Formula; Space group; Case; Theory; Remark; Result
interstitial H near the interface of Al2O3 on Si(001); -; 0.8 Å into the Si from interface 1, the upper (001) face of Si against Al2O3, bonded to 1 O at charge +1, bonded to 1 Si at charge -1; r²SCAN; "one site in one model; one charge is only metastable; its rebonding leaves an atom further out short of a bond; its depth differs with its charge; the same calculation in HSE06 missed its lab check"; +1/-1 trap level above the silicon valence band edge 0.97 eV
gas-phase dissociation RhCp(NH3) → RhCp + NH3; -; -; CCSD(T)//ωB97X-D3(BJ); not checked against measurements; D_0 1.16 eV
amorphous In-Ga-Zn-O (In:Ga:Zn = 1:3:6); -; "O atom (bonded to 1 In, 1 Ga and 2 Zn; 2.67 Å from the defect) at an O vacancy (charge 0; the missing O was bonded to 1 In, 1 Ga and 2 Zn; nearest metals In at 1.6 Å, Ga at 1.9 Å, Zn at 2.1 Å, Zn at 2.1 Å and Zn at 3.5 Å)"; r²SCAN; "such values missed their lab check; a learned potential made the glass"; "¹⁷O quadrupolar coupling constant C_Q -2.08 MHz; EFG tensor asymmetry 0.17"
zirconium-doped cubic-phase SrTiO3 (Pm-3m) (Zr on 3.7% of Ti sites, 6.2×10²⁰ Zr atoms per cm³); -; non-SOC calculation, ordered array of neutral impurities, host at its undoped r2SCAN lattice constants; LAK on r2SCAN geometries; "the same calculation in HSE06 missed its lab check; forms that distort the whole host were lower"; computed doping-induced band gap change between the host-like band edges 0.037 eV
Al8SbAs7; F-43m, no. 216; Ni(i) defect, alloy with an ordered atomic arrangement; HSE; -; "nearest-neighbour Ni–As distance, charge state +1 2.35 Å; nearest-neighbour Ni–As distance, charge state 0 2.40 Å"
monoclinic HfO2; -; (Ti(Hf)–Sc(Hf)) defect complex, in the q = -1 charge state; r²SCAN; -; "Bader partial charge q on one oxygen atom lying 0.6 Å from the defect center -1.20 e; Bader partial charge q on one oxygen atom lying 2.3 Å from the defect center -1.25 e; partial charge q from Bader analysis of one O atom 2.4 Å away from the defect center, the lower in signed value of 2 types there -1.35 e; Bader charge of one O atom 2.4 Å from the defect center (higher value of the 2 types at that distance) -1.24 e; Bader partial charge q on one oxygen atom lying 2.8 Å from the defect center -1.29 e; partial charge q from Bader analysis of one O atom 2.9 Å away from the defect center, the lower in signed value of 2 types there -1.35 e"
sphalerite (ZnS); -; Ag(Zn) defect, spin magnetic moments of 1 and 0 μB in charge states 0 and -1, respectively; HISS; such values missed their lab check; "reorganization energy in charge state 0, from the optimized geometry of charge state -1 0.27 eV; Huang–Rhys S of the final charge state 0 after a vertical transition at the geometry of charge state -1 11; 1D effective phonon energy ħΩ, charge 0, 0/-1 CCD 21 meV; reorganization energy in charge state -1, from the optimized geometry of charge state 0 0.31 eV; Huang–Rhys S of the final charge state -1 after a vertical transition at the geometry of charge state 0 12; 1D effective phonon energy ħΩ, charge -1, 0/-1 CCD 23 meV"
one Ar atom on free-standing monolayer 1H-WS2 with a vacancy of one W and three of its S neighbours (cut from the upper face); -; TS geometry for crossing the membrane; r2SCAN+rVV10; "the defect has reconstructed, with an atom moved to another site; within the noise"; imaginary frequency along the path in the rigid-sheet approximation 46 1/cm
ZrC; Fm-3m, no. 225; Mo diffusion via vacancies, Zr-substitutional, in a pair with V_Zr, rich limits at Δμi = 0 or zero vacancy formation energy, whichever is reached first, without other compounds; optB86b-vdW on r2SCAN geometries; "the same calculation in r2SCAN missed its lab check; a lower path may be missing; diffusion in real samples may be far faster"; "Zr-rich activation energy for diffusion via equilibrium vacancies 12.49 eV; C-rich activation energy for diffusion via equilibrium vacancies 11.30 eV"
HfZrO4; Pc, no. 7; (Ga(Hf)–C(O)) defect complex, polar orthorhombic phase, Hf and Zr in alternate (001) planes, charge 0, spin 1/2, on the O site with 2 Hf and 1 Zr at a mean 2.11 Å, about C1 symmetry, nucleus: Ga with 3 O at 1.83 to 1.97 Å and 1 C at 1.90 Å, part of the defect, 1.9 Å from the atom with the most spin; DD-PBE0 on HSE06 geometries; "this charge is never the stable one; the isotropic part lacks core polarization"; "A_iso(⁶⁹Ga) -221 MHz; axial hyperfine coupling constant b of ⁶⁹Ga (with A∥ = a + 2b) 7.60 MHz"
AlN(0001) with every top Al capped, three quarters by OH and one quarter by H2O; -; recoil ejection of H from the surface, 6.205 eV H recoil perpendicular to and away from the surface, outermost site, 1 H–O surface bond, cell area 1.00 nm², 0 K, one run; r2SCAN molecular dynamics; -; "height of the H atom above its initial position at 1.64 fs 0.53 Å; height of the H atom above its initial position at 3.81 fs 1.03 Å; height of the H atom above its initial position at 8.42 fs 1.55 Å; height of the H atom above its initial position at 15.3 fs 2.06 Å; height of the H atom above its initial position at 21.46 fs 2.51 Å; height of the H atom above its initial position at 28.45 fs 3.01 Å"
bixbyite In2O3; -; Os(In) defect, charge +3, spin 1, on the In site with 6 O at a mean 2.19 Å, about C2 symmetry, nucleus: O with 1 Os at 2.08 Å and 3 In at 2.16 to 2.30 Å, 2.08 Å from the atom with the most spin, mean of 2 alike; DD-PBE0 on HSE06 geometries; -; "isotropic part of the ¹⁷O hyperfine tensor 1.89 MHz; electron–nuclear dipolar coupling constant T for ¹⁷O (A∥ = A_iso + 2T) -2.48 MHz; quadrupolar coupling constant χ of oxygen-17 -2.84 MHz; Voronoi spin population of the atom 0.027 electrons"
normal near-interface Hf-O bond in the o-HfO2(100) on a-SiO2 system; -; 0.6 Å into the orthorhombic HfO2 from interface 1, total charge 0, reaction: Hf-O + H2 → Hf-H + H-O; r²SCAN; "one path at one site in one model; only H's modes are counted, with one too many at the saddle; not checked against measurements"; "ZPE correction to the forward barrier (H) 0.079 eV; ΔZPE of the forward barrier for D 0.056 eV; zero-point energy correction to the reverse barrier for hydrogen -0.096 eV; zero-point shift of the backward barrier, ²H -0.068 eV; ZPE correction to the reaction energy (H) 0.175 eV; zero-point vibrational energy (ZPVE) correction to the energy of reaction, deuterium case 0.124 eV"
monoclinic ZrO2; -; (Si(Zr)–Nb(Zr)) defect complex, Q = -1, S = 1, ~C1; HSE; -; "sum of Nb atomic spin populations 1.50 electrons; sum of O atomic spin populations 0.39 electrons; sum of Si atomic spin populations 0.01 electrons; sum of Zr atomic spin populations 0.11 electrons"
α-cristobalite SiO2(101) slab with a surface concentration of 4.9 F atoms per nm²; -; ligand transfer F* + B(CH3)3 → CH3* + BF(CH3)2, which hands CH3 to a top Si atom (originally bonded to 3 O and 1 F), lateral cell area of 1.63 nm²; RPBE//r2SCAN+rVV10; r2SCAN+rVV10 missed its lab check on barriers; "energy barrier from the adsorbed state 2.04 eV; transition state energy with respect to the separated reactants 2.28 eV; transition-state energy relative to the adsorbed products 2.35 eV; overall barrier including desorption (largest rise from any state to a later one) 2.28 eV"
Ge(100)-(2×1):H with one H bonded to each Ge of every dimer; -; "band of the rock of CH3 bonded to N (mixed with the rock of CH3 bonded to C; rock of CH2 bonded to C and N; the higher in wavenumber of 2 such; one mode per cell) at the reacting site after the step Ge-H* + Hf(NEtMe)4 → Ge-NEtMe* + HfH(NEtMe)3, lateral cell size 1.3 nm²"; GGA-PBEsol; "not checked against measurements; the product may have lower forms"; absolute IR intensity A per cell (E-field perpendicular to the surface) 0.6 km/mol